Calculated properties

| Crystal | Space group | Case | Method | Remark | Result |
|---|---|---|---|---|---|
| D019 Fe3Ga | P63/mmc | -0.8% biaxial strain in the (10-10) plane | GGA-PBEsol | - | magnetic moment per atom 1.55 μB/atom |
| AgSO3 | P21/m | - | HSEsol | - | cell volume per atom 11.7 A^3/atom |
| hcp Ar | P63/mmc | at 8 GPa | PBEsol+D3(BJ) | - | lowest Γ-point phonon frequency excluding acoustic modes (imaginary reported as negative) 89.39 cm⁻¹ |
| Ba<sub>2</sub>SrO<sub>3</sub> | Immm | - | GGA-PBEsol | - | CBM effective mass 0.50 m₀ |
| LiCdSeI | R3m | - | HSE | - | cell volume per atom 30.5 A^3/atom |
| ScTi2Co3 | P4/mmm | - | HISS | - | cell volume per atom 13.5 A^3/atom |
| LaScPt<sub>2</sub> | Amm2 | - | BEEF-vdW | - | cell volume per atom 22.7 A^3/atom |
| ZrPd2In | Fm-3m | - | HSE12 | - | cell volume per atom 17.7 A^3/atom |
| XeCl2 | I4/mmm | - | HSE06+D3 | without LO-TO splitting | highest phonon wavenumber at q = 0 (without LO–TO splitting) 559 cm⁻¹ |
| LuNbO<sub>4</sub> | Cmc2<sub>1</sub> | - | GGA-PBEsol | - | bulk modulus B<sub>0</sub> 102 GPa |
| Ca<sub>5</sub>Mg<sub>3</sub>Si<sub>4</sub> | P-43m | - | HSE | - | calculated E<sub>g</sub> 1.17 eV |
| CoPd<sub>2</sub>In<sub>2</sub> | P3m1 | - | HSE | doubtful | E<sub>f</sub> -0.38 eV/atom |
| Cd<sub>4</sub>MnSe<sub>2</sub>Te<sub>3</sub> | Imm2 | - | r2SCAN0 | not the ground state | calculated E<sub>g</sub> 2.20 eV |
| Ag<sub>3</sub>AuTeSe | R3 | (0001) plane strained biaxially by -1.6% | revTPSS | - | cell volume per atom 22.6 A^3/atom |
| Ni4CuAgAl6 | C2/m | - | PET-OMat-S (machine-learned potential) | - | bulk modulus B<sub>0</sub> 141 GPa |
| Ba<sub>4</sub>PIBr<sub>4</sub> | Cm | - | GGA-PBEsol | - | bulk modulus B<sub>0</sub> 16 GPa |